1. vacuum-separated HfO2 (001) slab containing 6 cation planes and constructed from the non-centrosymmetric orthorhombic structure (space group Pca2_1), [001] polar axis, two-sided NH3 adsorption, 2 per side per 26 Å² cell, sides defined by the as-cut polarization: one-shot HSE06 on r2SCAN+rVV10 orbitals and geometries (remark: not checked against measurements; the film left that phase as it relaxed, and what it became depends on the search) slab energy in excess of the bulk crystal and free NH3 at 0 K, divided by the total area of both surfaces 0.584 J m-2, formation energy relative to monoclinic P21/c bulk and gas-phase NH3 at 0 K 231.1 meV per cation
2. a free-standing (001) film of 6 cation layers cut from polar orthorhombic (Pca21) Hf0.5Zr0.5O2, polar axis c, Hf and Zr in alternate planes, at -3% biaxial strain, bare, faces named by its polarization as cut: r2SCAN on r2SCAN+rVV10 geometries (remark: not checked against measurements; the film left that phase as it relaxed, and what it became depends on the search) surface excess energy per unit area, averaged over both sides and referenced to the equally strained crystal 1.412 J m-2, total energy minus that of the strain-free bulk P21/c structure 531.4 meV per cation, E_vac(P+ face) − E_vac(P− face) 0.00 eV
3. vacuum-separated ZrO2 (111) slab containing 5 cation planes and constructed from the non-centrosymmetric orthorhombic structure (space group Pca2_1), c as the polar axis, uptake of 1 NH3 per surface in a 46 Å² cell: r2SCAN on r2SCAN+rVV10 geometries (remark: not checked against measurements; includes the effect of the field from its faces' net charge) slab energy in excess of the bulk crystal and free NH3 at 0 K, divided by the total area of both surfaces 0.910 J m-2, formation energy relative to monoclinic P21/c bulk and gas-phase NH3 at 0 K 309.8 meV per cation, average adsorption energy E_ads per NH3 molecule, referenced to the clean slab (negative if favourable) -1.253 eV